Simulation summary

Q: What does HSE06 give for a (110)-oriented surface of RhCu4Al5 (P4/m) (18.6 Å thin film)?
A: The theoretical band gap is 0.00 eV.

Q: What does HSE06 give for hexagonal WC (P-6m2)?
A: The theoretical band gap is 0.00 eV.
In the lab, it shows a band gap of 0 eV (a metal, no gap).

Q: What does LDA give for a (101)-oriented surface of BaAlSiF (P4/nmm) (11.5 Å thin film)?
A: The theoretical band gap is 0.00 eV.

Q: What does HSE12s give for the (100) surface of CaCo2B2N (I4/mmm) (3.4 Å film)?
A: The theoretical band gap is 0.00 eV.

Q: What does HSE06 give for ScHfIr2 (Cmmm)?
A: The theoretical band gap is 0.00 eV.

Task: estimate the HISS result for indium sulphide (In2S3) (Fddd).
Answer: theoretical band gap 2.20 eV
When In2S3 (β, I41/amd) is measured, the band gap is 2.0 eV.

Task: estimate the HSE06 result for a (10-10)-oriented surface of BaRh2In (P63/mmc) (8.0 Å thin film).
Answer: theoretical band gap 0.00 eV

Task: estimate the HSE12s result for a (110)-oriented surface of SrFeO2Cl (C2/m) (10.8 Å thin film) (remark: not the ground state).
Answer: theoretical band gap 3.83 eV